Calculated properties

Compound & Symmetry & System & Functional & Remark & Result \\
\hline
ordered TaW$_{0.5}$Mo$_{0.5}$Se$_{4}$ & P3m1 & biaxially strained by -3% in the (0001) plane & PBE+D3(BJ) & - & V/N 19.6 Å3/atom \\
GaInAsBi & P3m1 & - & PBE+D3 & doubtful & G$_{H}$ 22.28 GPa; Young's modulus (Voigt–Reuss–Hill average) 57.50 GPa; second-order elastic constant C$_{11}$ 78.93 GPa; second-order elastic constant C$_{12}$ 34.04 GPa; second-order elastic constant C$_{13}$ 21.66 GPa; second-order elastic constant C$_{33}$ 98.69 GPa \\
ordered Ta$_{0.25}$Nb$_{0.75}$C & R-3m & using the TaNb$_{3}$N$_{4}$ cell parameters & DFT-PBEsol & - & electronic density of states near the Fermi level (within about 0.2 eV) 0.341 states/eV per atom \\
Cu$_{3}$Se$_{2}$Te & P3m1 & biaxially strained by +3% in the (0001) plane & DFT-PBEsol & doubtful & average in-plane stress (tensile positive) 3.755 GPa \\